According to r²SCAN+rVV10, the WCl₅/In₀.₅Ga₀.₅As(110) adsorption system with a bare substrate (coverage 0.69 per nm², intact) (remark: the gap nearly closes, so it's sensitive to the cell and method; the alloy is an ordered stand-in) has a surface deformation energy of 0.40 eV, a molecular deformation energy on adsorption of 1.07 eV, an interaction energy of the deformed adsorbate and surface of -3.33 eV, a ΔE_c,nl on adsorption (nonlocal dispersion term) of -0.54 eV, a ΔE_ZPE on adsorption of 0.01 eV and an ω_max of the adsorbate (harmonic) of 383 1/cm.

According to rev-vdW-DF2, a 2-atom In cluster on bare β-Si3N4(0001) (lowest form found, unreacted with the surface) (remark: the same calculation in r2SCAN+rVV10 missed its lab check; the surface is metastable, as it has a lower form) has an energy gain per atom on clustering of isolated adatoms (positive if clustering is favorable) of 0.28 eV, an energy to remove one atom from the cluster as an isolated adatom of 0.55 eV and a binding energy per atom relative to free atoms (positive = bound) of 3.17 eV.